r2SCAN+rVV10 gives the reaction Cl* + Hf(MeCp)2Me(OMe) → OMe* + Hf(MeCp)2MeCl (Hf(MeCp)2Me(OMe) = methoxo(methyl)bis(methylcyclopentadienyl)hafnium) on Cl-covered m-HfO2(-111) (terminal: 2.3 nm⁻², bridging: 6.9 nm⁻²) (A = 1.31 nm² per cell) (remark: not checked against measurements; includes the strain of a crowded layer) a reaction energy with the products still adsorbed, referenced to the separated reactants of -0.98 eV, a reaction energy between isolated reactants and isolated products of -0.36 eV and a product desorption energy of 0.62 eV.
ωB97M-V//r2SCAN+rVV10 gives the reaction F* + MoOCl4 → MoOFCl4* (bound by one of its O in the place of that F) on amorphous SiO2 with 4.1 F per nm² (1.45 nm² cell) (remark: not checked against measurements; one patch of a glass that a learned potential made; the slab has a lower form) a reaction energy with the products still adsorbed, referenced to the separated reactants of 0.52 eV.
r2SCAN+rVV10 gives the reaction RuO4 → RuO3* + O* at a full inhibitor layer of butanoic acid (bound by nPrCOOH → C4H7O2* + ½ H2; 6.3 per nm²) on clean (0001) surface of ruthenium (A = 1.57 nm² per cell) (remark: not checked against measurements; the inhibitors move aside, over an unknown barrier) a reaction energy with the products still adsorbed, referenced to the separated reactants of -3.33 eV.
r2SCAN+rVV10 predicts that the reaction [C4H10N]* + MoCl5 → Cl* + [C4H10N]MoCl4* at a full inhibitor layer of butylamine (bound by BuNH2 → C4H10N* + ½ H2; 5.6 per nm²), less one molecule per cell, on clean TiN (100) facet (A = 1.78 nm² per cell) (remark: not checked against measurements; in the adsorbed product the ligand only bridges to the surface) has a reaction energy with the products still adsorbed, referenced to the separated reactants of -3.18 eV.